Computed values

We ran DFT (r2SCAN) on half-Heusler YNiBi and found that its r2SCAN λ$_{ep}$ at a hole doping of 0.05 h⁺/atom is 0.12, its logarithmic average phonon frequency ω$_{log}$ at 0.05 holes per atom in r2SCAN is 16.1 meV, its T$_c$ (anisotropic, r2SCAN, 0.05 holes/atom) is 0.0 K and its superconducting critical temperature T$_c$ at a hole concentration of 0.05 per atom in r2SCAN is 0.0 K.
We ran DFT (r2SCAN) on tetragonal Cu$_2$BeSnTe$_4$ in I$\bar{4}$ and found that its r2SCAN λ$_{ep}$ at a hole doping of 0.05 h⁺/atom is 0.145, its logarithmic average phonon frequency ω$_{log}$ at 0.05 holes per atom in r2SCAN is 11.5 meV, its T$_c$ (anisotropic, r2SCAN, 0.05 holes/atom) is 0.0 K and its superconducting critical temperature T$_c$ at a hole concentration of 0.05 per atom in r2SCAN is 0.0 K.
When rhombohedral LiTbS$_2$ in R$\bar{3}$m is calculated with DFT (r2SCAN), the r2SCAN λ$_{ep}$ at a hole doping of 0.05 h⁺/atom is 0.212, the logarithmic average phonon frequency ω$_{log}$ at 0.05 holes per atom in r2SCAN is 16.3 meV, the T$_c$ (anisotropic, r2SCAN, 0.05 holes/atom) is 0.0 K and the superconducting critical temperature T$_c$ at a hole concentration of 0.05 per atom in r2SCAN is 0.0 K.
We ran DFT (r2SCAN) on moissanite-6H (carborundum) and found that its r2SCAN λ$_{ep}$ at a hole doping of 0.05 h⁺/atom is 0.268, its logarithmic average phonon frequency ω$_{log}$ at 0.05 holes per atom in r2SCAN is 59.7 meV, its T$_c$ (anisotropic, r2SCAN, 0.05 holes/atom) is 0.0 K and its superconducting critical temperature T$_c$ at a hole concentration of 0.05 per atom in r2SCAN is 0.0 K. Experiment gives SiC (3C, F-43m) a superconducting temperature of 1.4 K (heavily boron-doped bulk, effective B concentration above 1e21 cm-3, approximate).
We ran DFT (r2SCAN) on β-gallium mononitride and found that its r2SCAN λ$_{ep}$ at a hole doping of 0.05 h⁺/atom is 0.156, its logarithmic average phonon frequency ω$_{log}$ at 0.05 holes per atom in r2SCAN is 36.8 meV, its T$_c$ (anisotropic, r2SCAN, 0.05 holes/atom) is 0.0 K and its superconducting critical temperature T$_c$ at a hole concentration of 0.05 per atom in r2SCAN is 0.0 K.
We ran DFT (r2SCAN) on monoclinic Ag$_2$HgSiSe$_2$S$_2$ in C2 and found that its r2SCAN λ$_{ep}$ at a hole doping of 0.05 h⁺/atom is 0.654, its logarithmic average phonon frequency ω$_{log}$ at 0.05 holes per atom in r2SCAN is 5.0 meV, its T$_c$ (anisotropic, r2SCAN, 0.05 holes/atom) is 1.4 K and its superconducting critical temperature T$_c$ at a hole concentration of 0.05 per atom in r2SCAN is 1.3 K.
When triclinic CuIn$_3$Se$_5$ in P1 is calculated with DFT (r2SCAN), the r2SCAN λ$_{ep}$ at a hole doping of 0.05 h⁺/atom is 0.271, the logarithmic average phonon frequency ω$_{log}$ at 0.05 holes per atom in r2SCAN is 7.9 meV, the T$_c$ (anisotropic, r2SCAN, 0.05 holes/atom) is 0.0 K and the superconducting critical temperature T$_c$ at a hole concentration of 0.05 per atom in r2SCAN is 0.0 K.
We ran DFT (r2SCAN) on stannite Cu$_2$HgGeTe$_4$ and found that its r2SCAN λ$_{ep}$ at a hole doping of 0.05 h⁺/atom is 0.144, its logarithmic average phonon frequency ω$_{log}$ at 0.05 holes per atom in r2SCAN is 8.1 meV, its T$_c$ (anisotropic, r2SCAN, 0.05 holes/atom) is 0.0 K and its superconducting critical temperature T$_c$ at a hole concentration of 0.05 per atom in r2SCAN is 0.0 K.
We ran DFT (r2SCAN) on zincblende Ge$_{0.5}$Si$_{0.5}$ and found that its r2SCAN λ$_{ep}$ at a hole doping of 0.05 h⁺/atom is 0.253, its logarithmic average phonon frequency ω$_{log}$ at 0.05 holes per atom in r2SCAN is 27.0 meV, its T$_c$ (anisotropic, r2SCAN, 0.05 holes/atom) is 0.0 K and its superconducting critical temperature T$_c$ at a hole concentration of 0.05 per atom in r2SCAN is 0.0 K.
We ran DFT (r2SCAN) on monoclinic Cu$_2$CdGeTe$_3$S in Cm and found that its r2SCAN λ$_{ep}$ at a hole doping of 0.05 h⁺/atom is 0.191, its logarithmic average phonon frequency ω$_{log}$ at 0.05 holes per atom in r2SCAN is 9.8 meV, its T$_c$ (anisotropic, r2SCAN, 0.05 holes/atom) is 0.0 K and its superconducting critical temperature T$_c$ at a hole concentration of 0.05 per atom in r2SCAN is 0.0 K.
When trigonal Mg$_2$In$_2$S$_5$ in P$\bar{3}$m1 is calculated with DFT (r2SCAN), the r2SCAN λ$_{ep}$ at a hole doping of 0.05 h⁺/atom is 0.431, the logarithmic average phonon frequency ω$_{log}$ at 0.05 holes per atom in r2SCAN is 11.5 meV, the T$_c$ (anisotropic, r2SCAN, 0.05 holes/atom) is 0.7 K and the superconducting critical temperature T$_c$ at a hole concentration of 0.05 per atom in r2SCAN is 0.7 K.
When 2H β-cuprous thiocyanate is calculated with DFT (r2SCAN), the r2SCAN λ$_{ep}$ at a hole doping of 0.05 h⁺/atom is 0.097, the logarithmic average phonon frequency ω$_{log}$ at 0.05 holes per atom in r2SCAN is 14.1 meV, the T$_c$ (anisotropic, r2SCAN, 0.05 holes/atom) is 0.0 K and the superconducting critical temperature T$_c$ at a hole concentration of 0.05 per atom in r2SCAN is 0.0 K.
When tetragonal In$_2$SnSe in I$\bar{4}$2d is calculated with DFT (r2SCAN), the r2SCAN λ$_{ep}$ at a hole doping of 0.05 h⁺/atom is 0.863, the logarithmic average phonon frequency ω$_{log}$ at 0.05 holes per atom in r2SCAN is 7.6 meV, the T$_c$ (anisotropic, r2SCAN, 0.05 holes/atom) is 4.6 K and the superconducting critical temperature T$_c$ at a hole concentration of 0.05 per atom in r2SCAN is 4.4 K.
When cubic ordered GaSb$_{0.75}$As$_{0.25}$ in P$\bar{4}$3m is calculated with DFT (r2SCAN), the r2SCAN λ$_{ep}$ at a hole doping of 0.05 h⁺/atom is 0.221, the logarithmic average phonon frequency ω$_{log}$ at 0.05 holes per atom in r2SCAN is 14.4 meV, the T$_c$ (anisotropic, r2SCAN, 0.05 holes/atom) is 0.0 K and the superconducting critical temperature T$_c$ at a hole concentration of 0.05 per atom in r2SCAN is 0.0 K.